According to DFT-r2SCAN, Pd4Pt2In (C2/m) has an EFG Vzz (In) of -1.46 ×10²¹ V/m², an electric field gradient asymmetry η at the indium nucleus of 0.22, a magnitude of the In quadrupole coupling constant of 27.3 MHz and a highest In NQR frequency of 4.53 MHz.
At the DFT-r2SCAN level, LaPd2Au (Pmma) shows a real part of the dielectric constant at a wavelength of 633 nm of -1.1 and an optical dielectric constant (imaginary part, 633 nm) of 19.
At the DFT-r2SCAN level, La3IrPt2Ga3 (P-62m) shows an average interband ε₂ between 800 and 2500 nm of 38.
At the DFT-r2SCAN level, BaRuZnP (P4/nmm) shows an electron occupation of the 3p subshell per phosphorus atom of 3.8 and an EF-referenced center of mass of the occupied P 3p partial DOS of -4.26 eV.
At the DFT-r2SCAN level, Cr3Al (Fm-3m) shows an energy above the ground-state hull of 23 meV atom⁻¹, an E_coh of 3.62 eV atom⁻¹ and a ρ_calc of 5.62 g/cm³.
According to DFT-r2SCAN, MnCo2 (I4/mmm) has a wavelength of the reflectance dip of 500 nm and a reflectivity at the bottom of the spectral dip of 51 %.
According to r2SCAN+rVV10, Sr2Au4SnSb3 (P-4m2) has a wavelength of the reflectance dip of 690 nm and a reflectivity at the bottom of the spectral dip of 45 %.
At the DFT-r2SCAN level, Sc2Rh3In (P-3m1) shows a C11 of 256 GPa, a C12 of 113 GPa, a C13 of 110 GPa, a C33 of 258 GPa, a C44 of 74.4 GPa and a C14 of 0.0 GPa.
According to r2SCAN+U, TiBO3 (C2/c) has a minimum B–O interatomic distance of 1.37 Å and a minimum Ti–O interatomic distance of 2.05 Å.
According to r2SCAN+rVV10 shifted to the HSE06 gap, VO(PO4) (C2/m) has a principal refractive index at 589 nm (27° from a) of 2.03, a 589 nm refractive index for polarization 11° off the c-axis of 2.07 and a b-axis refractive index at 589 nm of 2.12.
According to DFT-r2SCAN, Sr3Co2Sn7 (Cmmm) has a total magnetic moment per atom of 0.00 Bohr magnetons per atom.
At the r2SCAN+rVV10 level, SrCa2Sn3Te6 (C2/m) shows a C44 of 47.7 GPa, a C55 of 20.7 GPa, a C66 of 17.0 GPa, a C15 of 13.1 GPa, a C25 of -8.4 GPa and a C35 of -8.0 GPa.
At the DFT-r2SCAN level, LaPd5Ga7 (Imm2) shows an electron occupation of the 4s subshell per gallium atom of 1.1, an EF-referenced center of mass of the occupied Ga 4s partial DOS of -6.50 eV, an electron occupation of the 4p subshell per gallium atom of 2.0 and an EF-referenced center of mass of the occupied Ga 4p partial DOS of -3.61 eV.
At the DFT-r2SCAN level, Mg16CoAl12 (Cm) shows a mean Bader atomic volume of magnesium of 7.8 Å3, a mean Bader atomic volume of cobalt of 33.8 Å3 and a mean Bader atomic volume of aluminum of 33.0 Å3.
According to DFT-r2SCAN, MgPd3In3 (R-3m) has a mean Bader atomic volume of magnesium of 6.4 Å3, a mean Bader atomic volume of palladium of 22.1 Å3 and a mean Bader atomic volume of indium of 20.1 Å3.
According to DFT-r2SCAN, Ti4Nb2Ga3C3 (C2/c) has a formation energy from the elements of -0.79 eV atom⁻¹.
At the DFT-r2SCAN level, Sr5Ga6 (Cmmm) shows a hyperbolic window width of 0.00 eV and an average interband ε₂ between 800 and 2500 nm of 19.
According to DFT-r2SCAN, monoclinic Li2ZrO3 (C2/c) has a conduction-band effective mass of 0.80 m_0.
At the DFT-r2SCAN level, Ca2PdAg3 (Cm) shows a product of resistivity and electron mean free path along the least favourable axis of 23.0 ×10⁻¹⁶ Ω m².
According to r2SCAN+rVV10 shifted to the HSE06 gap, W3Te2S4 (P3m1) has a calculated onset energy in excess of the band gap Eg of 0.97 eV, a photon energy hν at the 10 per micron onset of direct absorption of 1.65 eV, a direct absorption coefficient at 589 nm of 21 per μm and a theoretical maximum power conversion efficiency of a 0.5 μm thick solar cell from direct absorption of 0.5 %.
At the r2SCAN+rVV10 level, FrAm2Cl8 (C2/m) shows an Am local moment of 5.59 μ_B.
At the r2SCAN+rVV10 level, K3Ce3TiSe8 (R-3m) shows an EF-referenced center of mass of the occupied Ti 3d partial DOS of -3.37 eV, an electron occupation of the 4p subshell per selenium atom of 4.7 and an EF-referenced center of mass of the occupied Se 4p partial DOS of -2.87 eV.
According to r2SCAN+U, Sr2CoHfO6 (P4/mmm) has an intensity reflection coefficient at 450 nm of 20 %, an intensity reflection coefficient at 550 nm of 26 %, an intensity reflection coefficient at 633 nm of 25 % and an intensity reflection coefficient at 650 nm of 25 %.
According to DFT-r2SCAN, Zr5Al2C3 (R-3m) has an average interband ε₂ between 800 and 2500 nm of 23.